First-principles data

formula; symmetry; case; method; result
HZO; #7; H_i–W_Hf center, polar orthorhombic phase, Hf and Zr in alternate (001) planes, charge -1, spin 1, about C1 symmetry, nucleus: Hf with 7 O at 2.04 to 2.28 Å, 3.34 Å from the atom with the most spin; DD-PBE0 on HSE06 geometries; spin-up minus spin-down electron count in the atom's Voronoi cell 0.007 electrons
2H-aluminum nitride; -; Si_Al–Hf_Al center, charge -1, spin 1/2, about Cs symmetry, nucleus: Si with 3 N at 1.85 to 1.87 Å and 1 Hf at 2.58 Å, part of the defect, 2.58 Å from the atom with the most spin; DFT-HSE06; "spin-up minus spin-down electron count in the atom's Voronoi cell 0.161 electrons; atomic s spin population ρ_s (PAW sphere) -0.012 electrons; p-projected spin magnetization within the atom's PAW sphere 0.016 electrons; integrated d spin density inside the atomic PAW sphere 0.022 electrons"